First-principles data

- triclinic TlPuH2Cl8 (space group P-1): r2SCAN+rVV10 shifted to the HSE06 gap n (λ = 589 nm, E at 48° to c) 2.00, index of refraction at 589 nm along a principal axis tilted 43° from a 2.15, real part of the refractive index at 589 nm with the electric field 31° off the b axis 2.22
- orthorhombic C4H8N2O5 (space group Pnma): r2SCAN+rVV10 E_form -0.75 eV/atom
- orthorhombic V6CrRh (space group Cmmm): r²SCAN V 3d PDOS per atom integrated over occupied states 4.0, mean energy of the filled vanadium 3d states measured from the Fermi level -1.56 eV, Cr 3d PDOS per atom integrated over occupied states 5.3, mean energy of the filled chromium 3d states measured from the Fermi level -1.58 eV, Rh 4d PDOS per atom integrated over occupied states 8.2, mean energy of the filled rhodium 4d states measured from the Fermi level -3.82 eV
- monoclinic Y3Ag4Ga2 (space group C2/m): r²SCAN Im ε_inter at ħω = 3 eV 6.4, Im ε_inter at ħω = 5 eV 6.9
- tetragonal Ba2Au4In3Ge (space group P-4m2): r²SCAN cell volume per atom 25.6 Å^3/atom
- orthorhombic Cm3P2S (space group Immm): r²SCAN cell volume per atom 23.6 Å^3/atom
- tetragonal Ti2VIr (space group P42/mmc): r²SCAN E_form -0.59 eV/atom
- hexagonal LaRh3Zn2 (space group P6/mmm): r²SCAN σ_abs/V for a small spherical nanoparticle in water at λ = 400–700 nm 20 μm²/μm³, σ_abs/V for a small spherical nanoparticle in water at λ = 700–1350 nm 3.8 μm²/μm³
- tetragonal SrFeAlO4 (space group I-4): r2SCAN+U Fe 3d PDOS per atom integrated over occupied states 5.7, occupied Fe 3d band center relative to the valence band maximum -4.97 eV, Al 3p PDOS per atom integrated over occupied states 0.7, occupied Al 3p band center relative to the valence band maximum -3.17 eV, O 2p PDOS per atom integrated over occupied states 5.2, occupied O 2p band center relative to the valence band maximum -2.28 eV
- trigonal KTlCaCl6 (space group P-31c): r2SCAN+rVV10 hole effective mass mh* in the (001) plane 19 mₑ, hole mass parallel to the c-axis 8.6 mₑ
- orthorhombic Ni4Pd5 (space group Immm): r²SCAN principal component of the electric field gradient at the nickel site 1.52 ×10²¹ V/m², quadrupole asymmetry parameter for nickel 0.16, magnitude of CQ(Ni) 5.97 MHz, Ni NQR frequency ν_NQR (highest line) 3.00 MHz
- orthorhombic Fe2PtCu (space group Cmmm): r²SCAN E_form -0.13 eV/atom
- monoclinic K2Au2ThTe4 (space group C2/m): r2SCAN+rVV10 cell volume per atom 32.4 Å^3/atom
- monoclinic K4CdPd3O8 (space group C2/m): r²SCAN E_form -1.07 eV/atom
- C18H10Cl8CuF4N2S2 (space group P-1): r2SCAN + spin-orbit coupling orbital magnetic moment of copper with spins along [−0.32 1 0.22] 0.014 μB, orbital magnetic moment of copper with spins along [1 0.61 −0.77] 0.024 μB
- rhombohedral LiAl2SbO6 (space group R3): r²SCAN ab-plane effective electron mass 0.45 mₑ, electron effective mass along c 0.53 mₑ
- trigonal AcAlRuO6 (space group P-31c): HSE theoretical minimum direct band gap 1.53 eV
- cubic BaLaCrTiO6 (space group F-43m): r2SCAN+U average Bader volume per Ba atom 19.4 Å³, average Bader volume per La atom 18.3 Å³, average Bader volume per Cr atom 7.3 Å³, average Bader volume per Ti atom 6.6 Å³, average Bader volume per O atom 11.8 Å³
- tetragonal Zr2N (space group P42/mnm): r²SCAN average Bader volume per Zr atom 17.9 Å³, average Bader volume per N atom 12.5 Å³
- orthorhombic Ba2MgBiSb (space group Cmc21): HSE theoretical minimum direct band gap 1.28 eV, bandgap calculated with spin–orbit coupling (SOC) 0.82 eV, theoretical direct band gap with SOC 0.91 eV
- monoclinic Co2Rh3Ir4 (space group C2/m): r²SCAN magnetic moment 0.00 μB per atom
- tetragonal CaScP (space group I4/mmm): r²SCAN unscreened free-carrier plasma energy ħω_p 2.68 eV, minimum unscreened ħω_p over polarizations 1.18 eV, ħω of the lowest plasmon 14.62 eV, solar absorptance αs (opaque) 67 %, visible light transmittance of a 10 nm film 64 %, width of the photon-energy range with hyperbolic dispersion 0.31 eV
- cubic Cd3MnSe4 (space group P-43m): r2SCAN+rVV10 me* 0.16 mₑ
- cubic YMgZnAl (space group F-43m): r²SCAN cell volume per atom 20.4 Å^3/atom
- EuAgAs (space group P63/mmc): r²SCAN Eu 5d PDOS per atom integrated over occupied states 1.5, Eu 4f PDOS per atom integrated over occupied states 6.9, mean energy of the filled europium 4f states measured from the Fermi level -0.36 eV, Ag 4d PDOS per atom integrated over occupied states 9.8, mean energy of the filled silver 4d states measured from the Fermi level -5.72 eV, As 4s PDOS per atom integrated over occupied states 1.5
- trigonal PdTeSe (space group P3m1): r2SCAN+rVV10 modulus of rigidity (G) 24.8 GPa, Young's modulus (Y) 66.2 GPa, Poisson ratio (ν) 0.34, mass per unit volume 7.88 g/cm3, bulk modulus (K) 64.5 GPa, universal elastic anisotropy index 1.2
- double perovskite K2NaAlH6: r2SCAN shifted to the HSE06 gap E_onset (direct absorption, α = 10/μm) 6.09 eV, α_direct at λ = 589 nm 0.00 per μm, ideal solar cell efficiency for a 0.5 μm thick absorber with direct absorption only 0.0 %
- triclinic Ca(OH)Cl·4H2O (space group P-1): r2SCAN+rVV10 shifted to the HSE06 gap real part of the refractive index at 589 nm with the electric field 43° off the b axis 1.57, n (λ = 589 nm, E at 41° to c) 1.58, index of refraction at 589 nm along a principal axis tilted 15° from a 1.59
- orthorhombic NiInNbS3 (space group Cmcm): r²SCAN (remark: metallic, and in good metals electrons carry most of the heat) Pugh's ratio B/G 1.64, longitudinal acoustic velocity 3.98 km/s, transverse elastic wave velocity vt 2.31 km/s, mean sound velocity vm 2.56 km/s, TD 288 K, minimum lattice thermal conductivity 0.68 W/m-K
- cubic ordered Mg0.5Zn0.5Ni2 (space group F-43m): r²SCAN Ni 3d PDOS per atom integrated over occupied states 9.0, mean energy of the filled nickel 3d states measured from the Fermi level -1.94 eV, Zn 3d PDOS per atom integrated over occupied states 10, mean energy of the filled zinc 3d states measured from the Fermi level -7.36 eV
- tetragonal Ca2Ir4ZnGa3 (space group P-4m2): r²SCAN electronic density of states at the Fermi level N(EF) 0.36 per eV per atom
- orthorhombic Ra2Sc2O5 (space group Pbam): HSE theoretical minimum direct band gap 4.21 eV, bandgap calculated with spin–orbit coupling (SOC) 4.00 eV, theoretical direct band gap with SOC 4.20 eV